At the r²SCAN level, the point defect v_{Ra}× in H₆IrNaRa [F-43m] (36-atom cell) shows a mean outward displacement of first-shell atoms from the defect site of 0.081 angstrom and a displacement d_max of the most displaced host atom of 0.081 angstrom.
At the PBEsol level, the point defect v_{Se}× (next to 2 Cd and 2 Zn) in CdSe₂Te₃Zn₄ [Cm] (30-atom cell) shows a mean outward displacement of first-shell atoms from the defect site of -0.324 angstrom and a displacement d_max of the most displaced host atom of 0.809 angstrom.
At the r²SCAN level, the point defect v_{Ag}× (site 2 of 3) in Ag₅Al₃ [C2/m] (24-atom cell) shows a mean outward displacement of first-shell atoms from the defect site of -0.039 angstrom and a displacement d_max of the most displaced host atom of 0.069 angstrom.
At the r²SCAN level, the point defect v_{Ca}× (next to 7 Au, 1 Ca and 6 Sn) in Au₃Ca₂Sn₂ [C2/m] (42-atom cell) shows a mean outward displacement of first-shell atoms from the defect site of -0.089 angstrom and a displacement d_max of the most displaced host atom of 0.941 angstrom.
At the r²SCAN level, the point defect v_{La}× in IrLa₆O₁₂ [R-3] (38-atom cell) shows a mean outward displacement of first-shell atoms from the defect site of 0.278 angstrom and a displacement d_max of the most displaced host atom of 0.703 angstrom.
At the r²SCAN level, a neutral Ru-on-P antisite in YbRu2P2 [I4/mmm] (25-atom cell) shows a mean outward displacement of first-shell atoms from the defect site of 0.055 angstrom and a displacement d_max of the most displaced host atom of 0.067 angstrom.
According to r²SCAN, the point defect v_{In}× in Au₂InZn₂ [P4/mbm] (30-atom cell) has a mean outward displacement of first-shell atoms from the defect site of -0.378 angstrom and a displacement d_max of the most displaced host atom of 0.872 angstrom.
According to r²SCAN, the point defect v_{P}× (site 1 of 4) in AsGaIn₂P₂ [Cm] (36-atom cell) has a mean outward displacement of first-shell atoms from the defect site of -0.159 angstrom and a displacement d_max of the most displaced host atom of 0.551 angstrom.
According to r2SCAN+D3(BJ), the point defect Bi_{Sb}× (site 1 of 5) in BiSb₅Te₉ [P3m1] (45-atom cell) has a mean outward displacement of first-shell atoms from the defect site of 0.057 angstrom and a displacement d_max of the most displaced host atom of 0.084 angstrom.
At the r²SCAN level, the point defect v_{Mg}× (site 2 of 2) in CdMg₂O₃ [Cc] (36-atom cell) shows a mean outward displacement of first-shell atoms from the defect site of 0.326 angstrom and a displacement d_max of the most displaced host atom of 0.392 angstrom.
At the r²SCAN level, the point defect v_{Zn}× (site 2 of 2) in MgRh₄TiZn₂ [P4/mmm] (32-atom cell) shows a mean outward displacement of first-shell atoms from the defect site of -0.001 angstrom and a displacement d_max of the most displaced host atom of 0.023 angstrom.
At the r²SCAN level, a neutral C vacancy (site 5 of 5) in Zr3TiMoC5 [Cm] (30-atom cell) shows a mean outward displacement of first-shell atoms from the defect site of 0.180 angstrom and a displacement d_max of the most displaced host atom of 0.283 angstrom.
At the r²SCAN level, a neutral K vacancy in RbKPdBr4 [Pmmm] (28-atom cell) shows a mean outward displacement of first-shell atoms from the defect site of 0.057 angstrom and a displacement d_max of the most displaced host atom of 0.115 angstrom.
According to r²SCAN, a neutral N vacancy (site 5 of 8) in Ga2AlB5N8 [Pm] (32-atom cell) has a mean outward displacement of first-shell atoms from the defect site of 0.137 angstrom and a displacement d_max of the most displaced host atom of 0.303 angstrom.
At the r²SCAN level, the point defect v_{Al}× in AlB₂P₃ [Pmm2] (48-atom cell) shows a mean outward displacement of first-shell atoms from the defect site of -0.236 angstrom and a displacement d_max of the most displaced host atom of 0.465 angstrom.
At the r²SCAN level, the point defect Al_{Pd}× in Al₄Ca₂PdPt₃ [P-4m2] (40-atom cell) shows a mean outward displacement of first-shell atoms from the defect site of 0.101 angstrom and a displacement d_max of the most displaced host atom of 0.119 angstrom.
According to PBEsol, the point defect In_{Rh}× in InMnRh₂ [P4/mmm] (under -1% of biaxial strain in the (001) plane, 32-atom cell) has a mean outward displacement of first-shell atoms from the defect site of 0.038 angstrom and a displacement d_max of the most displaced host atom of 0.117 angstrom.
According to r²SCAN, a neutral F vacancy (next to 1 V) in Rb2VF4 [I4/mmm] (28-atom cell) has a mean outward displacement of first-shell atoms from the defect site of -0.090 angstrom and a displacement d_max of the most displaced host atom of 0.090 angstrom.
According to HSE06, the point defect Nb_{Y}× in NbO₄Y [P2/c] (24-atom cell) has a mean outward displacement of first-shell atoms from the defect site of -0.128 angstrom and a displacement d_max of the most displaced host atom of 0.282 angstrom.
According to PBEsol, the point defect v_{O}× (site 2 of 2) in CrCuO₄ [C2/c] (36-atom cell) has a mean outward displacement of first-shell atoms from the defect site of -0.196 angstrom and a displacement d_max of the most displaced host atom of 1.504 angstrom.
At the r²SCAN level, the point defect Sb_{In}× (site 1 of 4) in AsIn₄Sb₃ [Pm] (32-atom cell) shows a mean outward displacement of first-shell atoms from the defect site of 0.126 angstrom and a displacement d_max of the most displaced host atom of 0.174 angstrom.
According to r²SCAN, the point defect S_{Tl}× (6-fold site) in shandite-type Pd₃S₂Tl₂ (28-atom cell) has a mean outward displacement of first-shell atoms from the defect site of -0.182 angstrom and a displacement d_max of the most displaced host atom of 0.271 angstrom.
According to PBEsol, the point defect v_{O}× in MgO₂Zn [I-42d] (under +0.75% of biaxial strain in the (001) plane, 32-atom cell) has a mean outward displacement of first-shell atoms from the defect site of -0.097 angstrom and a displacement d_max of the most displaced host atom of 0.271 angstrom.
At the r²SCAN level, the point defect v_{Hg}× in AsBiHg [P3m1] (27-atom cell) shows a mean outward displacement of first-shell atoms from the defect site of 0.029 angstrom and a displacement d_max of the most displaced host atom of 0.096 angstrom.
At the r²SCAN level, the point defect v_{Zn}× (site 1 of 3) in CdHg₂Te₆Zn₃ [Cm] (36-atom cell) shows a mean outward displacement of first-shell atoms from the defect site of -0.117 angstrom and a displacement d_max of the most displaced host atom of 0.197 angstrom.
According to r²SCAN, the point defect N_{C}× in CNSc₄ [C2/m] (36-atom cell) has a mean outward displacement of first-shell atoms from the defect site of -0.020 angstrom and a displacement d_max of the most displaced host atom of 0.021 angstrom.
At the HSE06 level, the point defect Tl_{Rb}× in RbSTl [R3m] (36-atom cell) shows a mean outward displacement of first-shell atoms from the defect site of 0.021 angstrom and a displacement d_max of the most displaced host atom of 0.158 angstrom.
According to r²SCAN, the point defect v_{Si}× in O₅Sc₂Si [I4₁/amd] (32-atom cell) has a mean outward displacement of first-shell atoms from the defect site of 0.151 angstrom and a displacement d_max of the most displaced host atom of 0.595 angstrom.
At the r²SCAN level, the point defect v_{K}× (6-fold site) in CrH₆K₃ [Fm-3m] (40-atom cell) shows a mean outward displacement of first-shell atoms from the defect site of 0.009 angstrom and a displacement d_max of the most displaced host atom of 0.618 angstrom.
According to r²SCAN, the point defect v_{In}× (next to 2 As and 2 Sb) in As₃B₂In₂Sb [Cm] (48-atom cell) has a mean outward displacement of first-shell atoms from the defect site of -0.341 angstrom and a displacement d_max of the most displaced host atom of 0.469 angstrom.
At the r²SCAN level, a neutral Ta vacancy in Ca2MnTaO6 [P21/m] (40-atom cell) shows a mean outward displacement of first-shell atoms from the defect site of 0.202 angstrom and a displacement d_max of the most displaced host atom of 0.454 angstrom.
At the r²SCAN level, the point defect v_{Si}× (site 8 of 9) in C₂Ge₅Si₉ [Pm] (32-atom cell) shows a mean outward displacement of first-shell atoms from the defect site of 0.065 angstrom and a displacement d_max of the most displaced host atom of 0.611 angstrom.